First-principles data

trigonal C2 Si1 V1 in P3m1, (11-20)-oriented surface, thickness t = 4.7 Å by DFT-LDA => N(E) within ~0.2 eV of E_F 0.394 states/eV per atom
monoclinic Ge2 Hf1 N8 Si3 in Pm by PET-MAD-S 1.6 (machine-learned potential) => volume per atom 11.9 A^3/atom
WSSe in R3m, sheet, 3 layers by PBE+D3(BJ) => cleavage energy E_cl 0.66 J m-2
LaTaN2F2 in Cmc21 by SevenNet-l3i5 (machine-learned potential) => G_VRH 32.52 GPa, E_VRH 85.22 GPa, Hill-averaged Poisson ratio 0.310, longitudinal sound speed in the polycrystalline material 4.082 km s⁻¹, speed of sound (shear waves, polycrystal) 2.141 km s⁻¹, elastic-constant Debye temperature T_D 288.7 K
Ir1 Pt1, (010) thin film, thickness of about 8 Å, with substitution of the outermost Ir by Ni by LDA (VWN) => N(E) within ~0.2 eV of E_F 1.458 states/eV per atom, highest spin magnetic moment among all atomic sites 0.000 μB
MgZn4S5 in R3m by GGA-PBE => G_VRH 26.95 GPa, E_VRH 71.95 GPa, C11 112.8 GPa, C12 51.02 GPa
rhombohedral Li4 S1 Se1 in R-3m, substitutional P impurity at the S site (PS), 1 out of 4 by GGA-PBE => a-axis lattice constant 4.174 Å, unit-cell parameter c 20.22 Å, avg. dopant–NN distance (8 neighbors) 2.547 Å, relative change in volume per atom 1.339 %
monoclinic Ge4 Ni7 Pd1 Si4 in Pm, neutral Pd antisite on the Ge site (PdGe) (next to 6 Ni and 2 Si), 32-atom host supercell by r²SCAN => N(E) within ~0.4 eV of E_F 0.303 states/eV per atom